Calculated properties

At the r2SCAN-D4//ωB97X-D3(BJ) level, gaseous BCl2(NC4H8) (name: dichloro(pyrrolidino)borane) (remark: not checked against measurements) shows an adiabatic ionization potential of 8.53 eV.
According to r2SCAN on HSE06 geometries, C on B's site next to a vacancy of N in h-BN (space group P63/mmc) (at the measured lattice, charge +1, spin 1/2, about C2v symmetry, nucleus: B with 3 N at 1.44 to 1.45 Å, 5.16 Å from the atom with the most spin, mean of 2 alike) has a CQ(¹¹B) of 3.76 MHz and an atomic spin population (Voronoi partitioning) of 0.007 electrons.
According to r2SCAN+rVV10, a loss peak (mostly the O-H stretch of OH bonded to Hf) in the infrared difference spectrum (after less before, reacting groups only, field normal to the surface, 20 cm-1 line width) of the step O-H* + SiCl4 → O-SiCl3* + HCl on hydroxylated monoclinic HfO2(-111), with 2.3 terminal OH and 2.3 bridging OH per nm² (1.3 nm² cell) (remark: such values missed their lab check in r2SCAN+rVV10; the product may have lower forms) has a band position (harmonic approximation) of 3809 1/cm.
At the PBE0-D3(BJ)//ωB97X-D3(BJ) level, the gas-phase dissociative ionization e⁻ + NbO(OH)(OiPr)2 → NbO(OiPr)2⁺ + OH + 2 e⁻ (remark: not checked against measurements) shows a thermodynamic threshold (T = 0 K) of 11.82 eV.
At the PBE0-D3(BJ)/SMD//B3LYP-D4 level, aqueous-phase Si–N bond breaking by H₃PO₄ in silicon nitride modeled by the Si(NH₂)₂(OH)-NHSiH₃ cluster (3 extra explicit H2O, [etchant] = 1 M, associative pathway) (remark: this method missed its lab check) shows a ΔG(separated reactants → adduct IM3) at 25 °C of -40.3 kJ/mol, a fourth transition-state free energy with respect to infinitely separated reactants (3 hydrogen transfers, 25 °C) of -11.2 kJ/mol, a ΔG_IM4 relative to the sum of the isolated reactants (adduct, T = 25 °C) of -54.4 kJ/mol and a Gibbs energy change from the separated reactants to the fifth transition state (Si–N bond rupture) at 25 °C of -24.0 kJ/mol.
According to rev-vdW-DF2, H on hfac-precovered Rh(211) (2.2 hfac nm⁻²) (1.78 nm² cell, hfac: hexafluoroacetylacetonate) (remark: the layer rearranges into a lower form than its reference; the search may have missed a lower arrangement of the layer) has a shortest adsorbate-to-substrate H–Rh bond distance of 1.71 Å.
At the RPBE//r2SCAN+rVV10 level, the reaction Mn(Me2amd)* + Cl* + H(Me2amd)(g) → Mn(Me2amd)2* + HCl(g) (Me2amd = N,N'-dimethylacetamidinate) at a top Mn atom (originally bonded to 5 Cl) on MnCl₂(101̄4) surface (in-plane supercell area: 1.58 nm2) (remark: not checked against measurements) shows a reaction energy of the ligand's uptake of 1.30 eV.
According to r2SCAN molecular dynamics, a recoiling Al atom in Al2O3 (corundum structure, bonded to 6 O, 190-atom cell at 0 K, kicked about 3° off [000-1], 61° from pointing at a bonded neighbour, on a line that passes 0.2 Å from the Al atom 3.8 Å ahead, one trajectory after a recoil of 15.7 eV) has a PKA kinetic energy at t = 37.72 fs of 0.89 eV, a PKA kinetic energy at t = 53.31 fs of 1.25 eV, a PKA kinetic energy at t = 82.44 fs of 0.46 eV, a PKA kinetic energy at t = 119.94 fs of 1.31 eV, a PKA kinetic energy at t = 182.82 fs of 0.05 eV and a PKA kinetic energy at t = 272.82 fs of 0.08 eV.
According to r2SCAN ΔSCF on r2SCAN+rVV10 geometries, a surface O atom (bonded to 3 In, and to Si of the adsorbate; 0.2 Å above the adsorbate-free surface's top heavy atom) beside reacted SiH2I2 (split into H2ISi (on O) and I (on In)) on bare bixbyite In2O3(111) (coverage 0.56 per nm²) (remark: its lab check passed, but had no case like this; other products may be lower) has an O 1s binding energy (referenced to the vacuum level of the adsorbate-free surface, calibrated to one measured line) of 536.72 eV, an O 1s BE shift from the substrate signal of 1.78 eV, an initial-state contribution to the O 1s core-level shift relative to the substrate peak of 1.06 eV and a relaxation contribution to the O 1s chemical shift with respect to the substrate peak of 0.72 eV.
According to r2SCAN-D4//ωB97X-D3(BJ), the O⁺ + WCl₄(py) + 2 e⁻ channel of gas-phase electron-impact ionization of WOCl₄(py) (py: pyridine) (remark: not checked against measurements) has a thermodynamic threshold (T = 0 K) of 19.78 eV.
According to HSE06 on r2SCAN geometries, an O atom (bonded to 1 Ga and 3 Zn; 3.49 Å from the defect) at an O vacancy holding one H (charge -1; as H on metal; the missing O was bonded to 4 Zn; nearest metals Zn at 1.6 Å, Zn at 1.7 Å, Zn at 1.7 Å, Zn at 2.2 Å and Zn at 3.5 Å) in non-crystalline Ga-Zn oxide of metal composition Ga:Zn = 1:5 (remark: such values missed their lab check; a learned potential made the glass; metals trap two of the electrons, and in HSE06 such forms are almost never as stable as charge +1) has a ¹⁷O quadrupolar coupling constant C_Q of -2.99 MHz.
At the LAK on r2SCAN geometries level, a Ga atom (bonded to 4 O; 2.81 Å from the defect) at interstitial H (charge -1; as a hydroxyl; nearest metals Zn at 2.4 Å, Zn at 2.5 Å, Ga at 2.6 Å, Ga at 2.8 Å and Zn at 3.0 Å) in non-crystalline Ga-Zn oxide of metal composition Ga:Zn = 1:1 (remark: such values missed their lab check; a learned potential made the glass; metals trap two of the electrons; includes a lasting rearrangement of the glass) shows a nuclear quadrupole coupling constant C_Q of ⁷¹Ga of 6.4 MHz.
According to HSE06 hybrid DFT, Ga on Zr's site next to a vacancy of O in monoclinic ZrO2 (space group P21/c) (in its lowest form at each charge) (remark: the supercell may bias an open shell's anisotropy; not checked against measurements) has a dΔE_f/dε for (001) in-plane biaxial strain (positive in tension), q = +2, εF = 0 at the VBM of 88 meV/% and a strain derivative of the defect formation energy under uniaxial tension along [100], charge state +2, Fermi level at the VBM of 46 meV/%.
According to HSE06 on r2SCAN geometries, a Zn atom (bonded to 4 O; 3.72 Å from the defect) at an O vacancy with one H 3.7 Å away (charge -1; as H on metal; the missing O was bonded to 4 Zn; the metals nearest to the vacant site are Zn at 1.3 Å, Zn at 1.7 Å, Zn at 1.7 Å, Zn at 2.8 Å and In at 3.3 Å) in non-crystalline In-Zn oxide of metal composition In:Zn = 1:3 (remark: such values missed their lab check; a learned potential made the glass; it may ionize in a larger cell; metals trap two of the electrons, and in HSE06 such forms are almost never as stable as charge +1; includes a lasting rearrangement of the glass) has a C_Q (e²qQ/h) of ⁶⁷Zn of -17.8 MHz.
According to PBE0-D3(BJ)//ωB97X-D3(BJ), the gas-phase dissociative ionization e⁻ + LaEt2(OH) → LaEt2⁺ + OH + 2 e⁻ (remark: not checked against measurements) has a thermodynamic threshold (T = 0 K) of 9.81 eV.
At the HSE06-D3(BJ)//r2SCAN+rVV10 level, the reaction Si-H* + MgCp2 → Si-C5H5* + MgH(C5H5) (ligand's swap with surface hydrogen) on Si(100)-(2×1), with one H on each dimer atom (1.18 nm² cell) (remark: its k-points omit Γ, so the gap may be too wide) shows a vacuum-aligned lowest empty level of the slab after reaction and purge of any gaseous product of -3.30 eV.